Calculated properties

We ran AM05 on TaZrSi2 (R-3m) and found that its average DOS within approximately ±0.4 eV of the Fermi level is 0.513 states/eV per atom.
We ran DFT (PBEsol) on SrTa3C6 (R3m) and found that its average DOS within approximately ±0.4 eV of the Fermi level is 0.348 states/eV per atom.
When FeMoP (Pnma) is calculated with DFT (PBEsol), the average DOS within approximately ±0.4 eV of the Fermi level is 0.806 states/eV per atom.
We ran DFT (PBE) on AgHfGe (I4/mmm) and found that its average DOS within approximately ±0.4 eV of the Fermi level is 0.271 states/eV per atom.
We ran optB88-vdW on NbW3Se8 (Pmm2) and found that its average DOS within approximately ±0.4 eV of the Fermi level is 0.290 states/eV per atom.
When VMoS3Te (Pm) is calculated with DFT (r2SCAN) (remark: doubtful), the average DOS within approximately ±0.4 eV of the Fermi level is 0.392 states/eV per atom and the spin polarization ratio near the Fermi energy is -31.48 %.
We ran DFT (r2SCAN) on a phosphorus-for-oxygen substitution (P_O) in alpha-sodium ferrite (R-3m) (site fraction 1/14) (remark: not the ground state) and found that its average DOS within approximately ±0.4 eV of the Fermi level is 0.182 states/eV per atom, its spin polarization ratio near the Fermi energy is -94.72 %, its net spin magnetic moment per cell is 30 μ_B and its largest local magnetic moment (spin contribution) is 3.890 μ_B.
We ran DFT (PBEsol) on Al3CuCoIr (P4mm) and found that its average DOS within approximately ±0.4 eV of the Fermi level is 0.295 states/eV per atom, its spin polarization ratio near the Fermi energy is 1.61 % and its largest local magnetic moment (spin contribution) is 0.379 μ_B.
When a neutral carbon monovacancy (V_C) in Ge3C (P-6m2) (32-atom supercell) is calculated with DFT (PBEsol), the average DOS within approximately ±0.4 eV of the Fermi level is 0.197 states/eV per atom.
We ran DFT-LDA on TaHf3S3Se5 (Pm) (remark: doubtful) and found that its average DOS within approximately ±0.4 eV of the Fermi level is 0.264 states/eV per atom.
When perovskite MgCNi3 is calculated with DFT (r2SCAN) (remark: doubtful), the average DOS within approximately ±0.4 eV of the Fermi level is 0.645 states/eV per atom.
When a neutral sulfur monovacancy (V_S) (site 2 of 4) in ReMo3S8 (Pmm2) (24-atom supercell) is calculated with PBE+D3(BJ) (remark: doubtful: the average over energy may be far from the value at the Fermi level itself, and can even change the other way), the average DOS within approximately ±0.4 eV of the Fermi level is 0.155 states/eV per atom.
When SnSi4GeC4 (Cm) is calculated with DFT-LDA, the average DOS within approximately ±0.4 eV of the Fermi level is 0.089 states/eV per atom.
We ran AM05 on Si4Ge3C (P-43m) and found that its average DOS within approximately ±0.4 eV of the Fermi level is 0.086 states/eV per atom.
When a hafnium-for-niobium substitution (Hf_Nb) in ReNbSi (P-62m) (with 16.7% hafnium) is calculated with AM05, the average DOS within approximately ±0.4 eV of the Fermi level is 0.499 states/eV per atom.
We ran WC on AlOs2Ta (Fm-3m) and found that its average DOS within approximately ±0.4 eV of the Fermi level is 0.074 states/eV per atom.
When Al substituting for Sn (next to 6 S) in ZrSnS3Te (P3m1) (1 in 6) is calculated with PBE+D3(BJ), the average DOS within approximately ±0.4 eV of the Fermi level is 0.241 states/eV per atom.
When PbSnSi2Ge4 (Fmm2) is calculated with DFT (PBE), the average DOS within approximately ±0.4 eV of the Fermi level is 0.073 states/eV per atom.
When a gold-for-nickel substitution (Au_Ni) (next to 6 Si) in NiWSi (Amm2) (with 25% gold) is calculated with DFT (PBE), the average DOS within approximately ±0.4 eV of the Fermi level is 0.617 states/eV per atom.
When a tantalum-for-zirconium substitution (Ta_Zr) in TiZrN2 (P-6m2) (with 11.1% tantalum) is calculated with DFT (r2SCAN), the average DOS within approximately ±0.4 eV of the Fermi level is 0.324 states/eV per atom.
We ran PBE+D3(BJ) on a tellurium-for-selenium substitution (Te_Se) (site 2 of 7) in Pt3TiSSe7 (Pm) (site fraction 1/14) (remark: doubtful: it relaxed to a cell whose proportions differ from the given one's by over 8%) and found that its average DOS within approximately ±0.4 eV of the Fermi level is 0.249 states/eV per atom.
When a neutral Br-on-As antisite (3-fold site) in triclinic Sb4As3Br3 (P-1) (40-atom cell) is calculated with PBE+D3(BJ), the average DOS within approximately ±0.4 eV of the Fermi level is 0.251 states/eV per atom.
When a vanadium-for-silicon substitution in TaSiC2 (P3m1) (site fraction 1/9) is calculated with DFT (PBEsol), the average DOS within approximately ±0.4 eV of the Fermi level is 0.370 states/eV per atom.
When Sb substituting for Te in PtSTe (P-3m1) (1 in 8) is calculated with RPBE, the average DOS within approximately ±0.4 eV of the Fermi level is 0.429 states/eV per atom.
When Al substituting for Ge (site 2 of 4) in Ti9WGe6 (Amm2) (1 in 12) is calculated with DFT (PBE), the average DOS within approximately ±0.4 eV of the Fermi level is 0.811 states/eV per atom.
When an iodine-for-selenium substitution (I_Se) (site 1 of 3) in PtHfSSe3 (P3m1) (site fraction 1/12) is calculated with DFT-LDA, the average DOS within approximately ±0.4 eV of the Fermi level is 0.227 states/eV per atom.
We ran PBE+D3(BJ) on a neutral selenium monovacancy (V_Se) in WTaS3Se (P3m1) (24-atom supercell) and found that its average DOS within approximately ±0.4 eV of the Fermi level is 0.407 states/eV per atom.
When a neutral sulfur monovacancy (V_S) (site 2 of 5) in Cu6SeS5 (P3m1) (36-atom supercell) is calculated with DFT (PBEsol), the average DOS within approximately ±0.4 eV of the Fermi level is 0.375 states/eV per atom.
When a neutral tantalum-on-silicon antisite defect (Ta_Si) (next to 4 Mo, 5 Si and 1 Ta) in Mo2WTaSi8 (Pmmm) (24-atom supercell) is calculated with DFT (r2SCAN), the average DOS within approximately ±0.4 eV of the Fermi level is 0.212 states/eV per atom.
We ran DFT-LDA on La5Sb3 (P6_3/mcm) and found that its average DOS within approximately ±0.4 eV of the Fermi level is 1.044 states/eV per atom.
We ran DFT (PBE) on BiAuAg4 (C2) and found that its average DOS within approximately ±0.4 eV of the Fermi level is 0.316 states/eV per atom and its enthalpy of mixing ΔH_mix from the R32 end members Au5Bi and Ag5Bi is -22.42 meV/atom.
When Pt2GeSi (Pmma) is calculated with DFT (PBE), the average DOS within approximately ±0.4 eV of the Fermi level is 0.179 states/eV per atom.